Cd₃Zn₂Se₃TeS (Cm, #8); DFT (PBEsol); V/N 26.0 Å³/atom
Ti4Nb3Pt2 (P-3m1); DFT (PBEsol); V/N 15.8 Å³/atom